First-principles data

| Formula | System | Method | Remark | Result |
|---|---|---|---|---|
| amorphous In-Ga-Zn oxide (In:Ga:Zn = 1:3:2) | In atom (bonded to 4 O; to 5 O without the defect; 2.30 Å from the defect) at an O vacancy (charge +2; the missing O was bonded to 2 In, 1 Ga and 1 Zn; nearest metals Zn at 2.2 Å, In at 2.3 Å, In at 2.3 Å, Ga at 2.9 Å and Ga at 3.2 Å) | HSE06 on r2SCAN geometries | such values missed their lab check, which had only other elements; a learned potential made the glass; the sign means little, as η is near 1 | indium-115 quadrupolar coupling C_Q 277 MHz |
| the product complex of the gas-phase protolysis Ru(Me-amd)2(CO)2 + CH3CH(CH3)OH → Ru(CH3CH(CH3)O)(Me-amd)(CO)2 + HMe-amd | singlet; HMe-amd: N,N'-dimethylacetamidine, Me-amd: N,N'-dimethylacetamidinate | ωB97X-D3(BJ) | - | H–N distance (bond formed in the reaction) 1.05 Å; H-N Mayer bond order (bond formed by the reaction) 0.83 |